Simulation summary

formula & symmetry & system & theory & result \\
\hline
tetragonal CuO & P4₂/mmc, tetragonal & (101)-oriented surface, 7.7 Å film & SevenNet-l3i5 (machine-learned potential) & surface formation energy 0.59 J/m2 \\
tetragonal ordered Hf₀.₅Zr₀.₅SiO₄ & I4̄m2, tetragonal & neutral silicon vacancy (site 1 of 2), 36-atom cell & DFT (PBEsol) & computed largest gap near EF 3.678 eV; computed E_gap (HOMO-LUMO) 0.000 eV \\
anatase TiO₂ & I4₁/amd, tetragonal & neutral oxygen vacancy, 30-atom cell & DFT (PBEsol) & average nearest-neighbor outward relaxation at the defect site 0.212 Å; maximum displacement of a host atom from its unrelaxed position 0.216 Å \\
BiSbI6 & R3 & sheet, 1 layer & PET-OMat-S+D3(BJ) (machine-learned potential) & cleaving energy 0.20 J/m2 \\